Simulation summary

1. XeF2 adsorbed on the bare (100) facet of Cu, coverage 0.99 per nm², reacted: split into Xe (on Cu) and 2 × F (on Cu), 2 Xe-F bonds opened: r²SCAN+rVV10 shortest bond from adsorbate Xe to surface Cu 3.10 Å, shortest bond from adsorbate F to surface Cu 1.94 Å